Crystal  Symmetry  System  Functional  Remark  Result  measured
WIrO5  #6  -  HSE  -  computed bandgap energy 0.00 eV  -
trigonal tellurium  #152  -  PBE+D3(BJ)  -  K0 35 GPa  bulk modulus = 23 GPa (298 K, isothermal)
Ga5P2As2Sb  #119  (100) surface, d_slab = 6.0 Å  PET-OMat-S (machine-learned potential)  -  specific surface energy 0.59 J/m²  -
MoSeTe  #187  neutral Se on the Te site, periodic cell with 24 atoms  rev-vdW-DF2  -  mean radial shift ⟨Δr⟩ of the defect's first neighbours (negative if inward) -0.037 Å; maximum host-atom displacement 0.038 Å  -
Al3GaSb3Bi  #25  Si incorporated on the Al sublattice (next to 1 Bi and 3 Sb), site fraction 1/12  r²SCAN  doubtful  ΔE_sub 1.51 eV  -
alpha-cristobalite GeO2  P41212  -  GGA-PBE  -  lattice parameter a 5.097 Å; unit-cell parameter c 7.304 Å; density 3.662 g/cm^3  a = 4.99, c = 7.06 Å (α-cristobalite type); GeO2 (amorphous): density = 3.6 g/cm³
titanium mononitride (TiN)  #187  (11-20) surface, d_slab = 10.1 Å  GGA-PBEsol  -  net spin moment 0.00 Bohr magnetons per atom  -
NbZrN2  #187  (11-20) surface, d_slab = 9.2 Å  GGA-PBE  -  average nearest-neighbor distance ⟨dNN⟩ 2.149 Å; vertical distance between the film's topmost and bottommost nuclei 7.718 Å; minimum nearest-neighbour distance 2.027 Å  -
niobium monohydride (NbH)  #139  Ta incorporated on the Nb sublattice, site fraction 1/16  MACE-MPA-0 (machine-learned potential)  doubtful: it relaxed to a cell whose proportions differ from the given one's by over 8%  ΔE_sub 0.23 eV  -
SnZr2GeO8  #121  -  rigid-ion Morse (force field)  -  cell volume per atom 11.0 Å³/atom  -
boron phosphide (BP)  #194  isolated sheet, 1-layer-thick film  rSCAN  -  IP 5.33 eV  -
SnGe5N8  Pm  -  PET-OMAD-S (machine-learned potential)  -  cell volume per atom 13.0 Å³/atom  -